Formula & Symmetry & System & Functional & Remark & Result \\
\hline
C at the Σ13 (510)[001] symmetric tilt grain boundary in bcc Mo & - & most stable site, one solute atom per 0.76 nm² & r2SCAN & - & distance from the C solute to the nearest Mo atom 2.22 Å; Q$_{Bader}$(C solute) -1.52 e; Voronoi cell volume of the C solute 10.6 Å3 \\
amorphous oxide of In and Ga in the atomic ratio 1:5 & - & Ga atom (bonded to 5 O; to 6 O without the defect; 3.44 Å from the defect) at interstitial H (charge -1; as H on metal; nearest metals Ga at 1.6 Å, Ga at 2.0 Å, Ga at 2.4 Å, In at 3.1 Å and Ga at 3.2 Å) & r2SCAN & such values missed their lab check; a learned potential made the glass; usually not the lowest form at this charge & C_Q(⁷¹Ga) 25.3 MHz; quadrupole asymmetry parameter η 0.56 \\
TaN & P-62m, No. 189 & neutral missing Ta atom ($\mathrm{v_{Ta}}$) & r2SCAN & not checked against measurements & defect formation energy with the Ta chemical potential set to bulk Ta 2.78 eV \\
F-terminated α-Al$_2$O$_3$(0001) (15.3 F/nm²) & - & top Al atom (originally bonded to 3 O and 3 F) carrying 2 Br (the surface has 2 F fewer), A = 1.37 nm² per surface cell & r2SCAN+rVV10 & a state may be metastable & Al Bader charge 2.55 e; Q$_{Bader}$(ligands, total) -1.52 e; Al atom outward displacement 0.11 Å; shortest aluminum–surface bond length 1.77 Å; number of unbroken bonds between the Al atom and the surface 4 \\
gas-phase reaction [Ga(NEt2)]2 → 2 Ga(NEt2) & - & - & CCSD(T)//PBE0-D3(BJ) & not checked against measurements & enthalpy of dissociation at 298 K 84.1 kJ/mol \\
Al + Ga system (two neutral atoms in free space) & - & lowest-lying state found, classical elastic scattering, repulsive part of the interaction, vs. relative kinetic energy & scalar-relativistic MP2 & not checked against measurements & diffusion cross-section Q⁽¹⁾ at E = 100 eV 3.02 Å²; diffusion cross-section Q⁽¹⁾ at E = 300 eV 1.78 Å²; diffusion cross-section Q⁽¹⁾ at E = 1000 eV 0.884 Å²; diffusion cross-section Q⁽¹⁾ at E = 3000 eV 0.407 Å² \\
MgCp2 adsorbed on bare monoclinic ZrO2(-111) & - & coverage 0.75 per nm², intact & rev-vdW-DF2//r2SCAN+rVV10 & not checked against measurements; partly dissociated, with a bond stretched by over 18% & adsorption energy (negative if bound) -1.80 eV \\
amorphous oxide of In and Zn in the atomic ratio 1:2 & - & O atom (bonded to 4 Zn; 3.05 Å from the defect) at an O vacancy holding two H (charge 0; as two H on metals; the missing O was bonded to 4 In; nearest metals In at 2.3 Å, In at 2.6 Å, In at 2.6 Å, In at 2.8 Å and Zn at 3.0 Å) & HSE06 on r2SCAN geometries & such values missed their lab check; a learned potential made the glass & oxygen-17 quadrupolar coupling C_Q 2.73 MHz \\
silicon-rich hydrogenated amorphous silicon nitride (SiN:H) with 13% H (modelled as Si52N56H16) & - & reaction Si-Si + HF → Si-F + H-Si of one molecule with one Si-Si bond, at one 2.6 Å bond picked for a low transition state, with the attacked Si bonded to 2 N and 2 Si, and the leaving Si to 1 N and 3 Si at angles of 109°, 112° and 126° to the bond & r2SCAN on r2SCAN+rVV10 geometries & not checked against measurements; the glass is a bond-switching model & energy of the molecular precursor state relative to the gas-phase molecule plus the empty glass -0.58 eV \\
reaction Ti(CH3NCH2)* → Ti* + CH3NCH2* on Si-terminated TiSi(210) (axes b < c < a) & - & - & rev-vdW-DF2 & this method missed its lab check & activation energy (E$_a$) relative to the adsorbed reactant state 1.25 eV \\
InGaZnO4 & P2/m & vacancy of Ga next to a vacancy of O, with its cations ordered, on the O site with 2 Ga + 2 Zn neighbours at a mean 1.99 Å, net spin 1 μB at charge 0 and 0 μB at charge -1 & HSE06 & - & generalized coordinate change ΔQ, charge states 0/-1 3.21 amu^½ Å; largest atomic displacement between the 0 and -1 charge states 0.21 Å \\
isolated Ru adatom on Cu(111) with 25% Co in the top layer & - & - & transition-state theory on PBEsol & not checked against measurements; a lower site may have been missed; the added element's arrangement is assumed; the prefactor is assumed, and may be tenfold off & Γ$_{ex}$ per path for adatom exchange with a surface atom at 25 °C 2.7e-09 s⁻¹; Γ$_{ex}$ per path for adatom exchange with a surface atom at 100 °C 4e-05 s⁻¹; Γ$_{ex}$ per path for adatom exchange with a surface atom at 250 °C 2.2 s⁻¹; Γ$_{ex}$ per path for adatom exchange with a surface atom at 400 °C 950 s⁻¹ \\
Al3Sc & Pm-3m & Mo on Al's site at the coherent twin boundary on (111), a mirror twin & r2SCAN (VASP) & - & Bader charge of Mo at the site nearest the fault plane -1.4 e; closest molybdenum–aluminum contact at the position nearest the plane of the fault 2.755 Å; off-center displacement of Mo at the site closest to the fault plane 0.18 Å; Bader charge on Mo in the bulk-like region far from the fault -1.3 e; smallest molybdenum–aluminum separation well away from the fault 2.794 Å; off-site shift Δr(Mo) at a site remote from the fault 0.00 Å \\
LaPt & Cmcm & - & r2SCAN + spin-orbit coupling & not checked against measurements & a-axis Drude plasma energy squared 24.6 eV²; squared Drude plasma frequency (ħω_p)² along b 15.1 eV²; c-axis Drude plasma energy squared 31.8 eV² \\
β-Si$_3$N$_4$ & - & Si-site Zn ($\mathrm{Zn_{Si}}$) & HSE06 & - & q$_{max}$ (stable charge states) 0.00 e; q$_{min}$ (lowest stable charge state) -2 e \\
TaSi$_2$ & P6$_2$22, No. 180 & Ta-site Ru ($\mathrm{Ru_{Ta}}$), chemical potentials bounded by the elemental phases or spontaneous vacancy formation, competing compounds not considered & optB86b-vdW on r2SCAN geometries & not checked against measurements & defect formation energy of dissolved Ru, Ta-rich chemical potentials, bulk Ru reference 0.74 eV; defect formation energy of dissolved Ru, Si-rich chemical potentials, bulk Ru reference -0.62 eV \\